First-principles data

Calculations on interstitial F at the As core of the 30° Shockley partial in GaAs in F-43m (Burgers vector 1/6⟨112⟩, line along ⟨110⟩, glide plane (111), core structure: glide set, with its core atoms paired along the line, one defect per 16.0 Å of line) with r²SCAN yield a nearest-neighbor distance of F in bulk, q = -1 of 2.30 Å and a q_Löwdin(F), bulk, defect charge -1 of -0.52 e.
Calculations on a single W adatom on monolayer h-BN under 1.5% of biaxial tension with PBEsol (remark: the same calculation in r2SCAN+rVV10 missed its lab check on barriers; a closer site of lower spin may have been missed; functionals disagree on its spin) yield a hopping barrier along the easiest diffusion direction of 0.045 eV.
With r²SCAN, we obtain for tellurium-doped GaAlAs₂ (P-4m2) with [Te_As] = 1.4×10²¹ cm⁻³ (6.25% of that sublattice) (ordered alloy, periodically repeated neutral dopants, lattice constants fixed at the undoped r2SCAN values, no SOC) (remark: not checked against measurements) a dopant scattering strength for electrons 0.00 eV from the band edge at scattering vector 1.11 Å⁻¹, as rms matrix element times cell volume of 15 eV Å³.
Calculations on the ligand transfer F* + TiCl4 → Cl* + TiFCl3, which hands Cl to a top Zr atom (originally bonded to 5 F and 3 O; already with 2 Cl in place of as many F) on fluorinated (1̄11) facet of m-ZrO₂ carrying 18.0 F per square nanometre (lateral cell area of 1.33 nm²) with RPBE//r²SCAN+rVV10 (remark: not checked against measurements; other bonds change too; the ligand ends on another atom; the starting surface has a lower form; the surface is metastable, as it has a lower form) yield a net reaction energy including product desorption, relative to the separated reactants of 0.48 eV.
Calculations on the band of the Si-O stretch of O bonded to three Ru and Si (mixed with the symmetric Ru-O stretch of O bonded to three Ru and Si; one mode per cell) at the reacting site after the step SiMe3(NMe2) → SiMe3* + NMe2* on Ru(0001) + 1/4 ML O (hcp hollows, 2×2) (lateral cell size 1.0 nm²) with PBEsol (remark: such values missed their lab check in r2SCAN+rVV10; the product may have lower forms) yield a harmonic vibrational wavenumber ν̃ of 781 1/cm.
Calculations on the etch step (*O)SiF3 + HF(g) + H2O(g) → *OH + H2O(g) + SiF4(g) (HF breaking the last Si-O back bond, with H2O as the proton's relay; once the site has reacted with 2 HF) on α-cristobalite SiO2(101) with 4.9 NH2 per nm² (1.63 nm² cell) with HSE06-D3(BJ)//r²SCAN+rVV10 with a CCSD(T) cluster correction (remark: r2SCAN+rVV10 missed its lab check on barriers; a higher saddle may lie on the way; a lower path may exist; a proton is already shared or passed in the adsorbed state; the saddle covers only a later part of the step; the surface is metastable, as it has a lower form) yield an activation barrier relative to the adsorbed reactants of 0.94 eV.
Calculations on Co(CH₂CHCH₂)(CO)₃* → Co(CH₂CHCH)(CO)₃* + H* on Co/Si-terminated CoSi(100) with 3.8 preadsorbed CO per nm² (simulation cell of 1.56 nm² in the surface plane) with harmonic transition-state theory on RPBE//rev-vdW-DF2 yield a log10 k_f(200 °C) in s⁻¹ of 0.9, a log10 k_f(300 °C) in s⁻¹ of 3.0, a log10 k_f(400 °C) in s⁻¹ of 4.5, a log₁₀(k_−1/s⁻¹), reverse step, per site with θ = 1 for each reacting adsorbate, T = 300 °C of -2.0 and a log10 of the probability of reaction per impinging gas molecule at 300 °C, provided the layer does not block it of -18.0.
Calculations on interstitial Mn in HfZrO4 in P-1 (an ordered alloy) with r²SCAN (remark: this charge state isn't settled) yield a nearest-neighbour Mn–O distance, charge state +1 of 1.93 Å.